Calculated properties

alpha-quartz germanium dioxide in P3_121, #152, F–Hf complex (F_O–Hf_Ge), q = 0, S = 1/2, approximately C1 symmetry | HSE06 (remark: this charge is never the stable one) | spin population summed over all F atoms: 0.11 electrons | spin population summed over all Ge atoms: 0.48 electrons | spin population summed over all Hf atoms: 0.05 electrons | spin population summed over all O atoms: 0.36 electrons
silicon, Se–F complex (Se_Si–F_i), charge state 0, total spin 1/2, point group approx. Cs | DD-PBE0 on HSE06 geometries (remark: probably depends on the cell's size; sensitive to the k-mesh) | spin population summed over all F atoms: 0.01 electrons | spin population summed over all Se atoms: 0.03 electrons | spin population summed over all Si atoms: 0.95 electrons